Computed values

formula & symmetry & system & method & remark & result \\
\hline
LaLuNi2O6 & Imm2, orthorhombic & FM state & PBE & - & net spin moment 0.20 μ_B/atom \\
Hf3ZrO8 & I-42m, tetragonal & - & rVV10+U & - & V/N 11.6 Å3/atom \\
MnFe2Ni3 & P2/m, monoclinic & - & MEAM (force field) & - & V/N 11.6 Å3/atom \\
L12 MnPd3 & Pm-3m, cubic & - & SevenNet-0 (machine-learned potential) & - & bulk modulus B0 92 GPa \\
MoSnTe4 & P3m1, trigonal & - & rev-vdW-DF2 & - & lowest zone-center optical phonon frequency (negative if imaginary) 17.28 cm^-1 \\
In2AlGaN4 & P3m1, trigonal & uniaxial [11-20] strain of +1.6% & PBEsol & - & mean ε_trans -0.442 % \\
Zr3Ti2O10 & I4/mmm, tetragonal & - & r2SCAN+rVV10 & doubtful: it includes the strain energy of another functional's geometry & formation energy -3.51 eV/atom \\
WMoS4 & P-6m2, hexagonal & biaxial ε∥ = -2%, (0001) plane & LDA & - & V/N 16.3 Å3/atom \\
LiAgO & P-42m & - & SevenNet-0 (machine-learned potential) & - & Voigt–Reuss–Hill shear modulus 3.73 GPa; Hill-averaged Young's modulus 10.93 GPa; elastic stiffness constant C11 53.22 GPa; elastic stiffness constant C12 50.54 GPa; elastic stiffness constant C13 47.00 GPa; elastic stiffness constant C33 50.47 GPa \\
ZrSSe & - & two-dimensional (2D) nanosheet & PBE & - & VBM depth below vacuum 5.77 eV \\
SnGeSbGaS5 & P3m1, trigonal & - & rVV10 & - & density ρ 4.428 g/cm³; mean nearest-neighbour distance 2.688 Å; unit-cell edge length a 3.882 Å; c 15.61 Å; mean radius of the first coordination shell around the sulfur site 2.766 Å \\
GeSiO4 & Cmmm, orthorhombic & - & GW (G0W0@LDA) & - & calculated minimum direct band gap 5.479 eV \\